crystal, system, functional, remark, ²⁹Si a_iso [MHz], axial spin-dipolar term b of the ²⁹Si A-tensor (A∥ = a_iso + 2b) [MHz]
c-Si, "In_Si-S_Si associate, charge 0, spin 1/2, about C3v symmetry, nucleus: Si with 4 Si at 2.36 to 2.37 Å, 5.87 Å from the atom with the most spin, mean of 6 alike", PBEsol on HSE06 geometries, probably depends on the cell's size; the isotropic part lacks core polarization, -20.2, -0.46